First-principles data

DFT (r2SCAN) gives the (1 0 1̄) facet of Th₂CI₃ (C2/m, no. 12) a specific surface energy of 0.06 J/m^2.
DFT (r2SCAN) predicts that the (112̄0) facet of Ta₂Ni₃Ga (P6₃/mmc, no. 194) has a specific surface energy of 2.43 J/m^2.
r2SCAN+rVV10 predicts that the (2 2 1̄) facet of RbCuBr₂ (C2/c, no. 15) has a specific surface energy of 0.22 J/m^2.
DFT (r2SCAN) predicts that the (112̄3) facet of Ga₃O₃(PO₄) (R3m, no. 160) (remark: may be polar) has a specific surface energy of 1.41 J/m^2.
r2SCAN+rVV10 predicts that the (2 0 1) facet of CaMg₂H₆ (P4/mmm, no. 123) has a specific surface energy of 0.68 J/m^2.
DFT (r2SCAN) predicts that the (2 0 1̄) facet of Dy₂BC (C2/m, no. 12) has a specific surface energy of 0.76 J/m^2.
r2SCAN+rVV10 predicts that the (1 0 0) facet of MgCd₃S₄ (Pmn2₁, no. 31) has a specific surface energy of 0.60 J/m^2.
DFT (r2SCAN) predicts that the (101̄2) facet of Zr₅Al₃C (P6₃/mcm, no. 193) has a specific surface energy of 1.89 J/m^2.